First-principles data

formula & symmetry & case & method & remark & result \\
\hline
diamond cubic Si & Fd-3m & B on Si's site next to a vacancy of Si, in the lowest form on its migration path & DFT-HSE06 & a rival form or path lies close; the same calculation in r2SCAN missed its lab check & V_rel (q = 0) -22.7 Å^3 \\
polar orthorhombic HfO2 & #29 & interstitial Mn atom, in the lowest form on its migration path & DFT-HSE06 & a rival form or path lies close; not checked against measurements & V_rel (q = 0) 9.8 Å^3 \\
4H-SiC & P63mc & B on C's site next to a vacancy of C, in the lowest form on its migration path & DFT-PBEsol & a rival form or path lies close; not checked against measurements & relaxation volume in charge state -1 with the Fermi level at the valence band maximum 2.0 Å^3; relaxation volume of the defect with charge -1, electron chemical potential at the CBM 1.9 Å^3 \\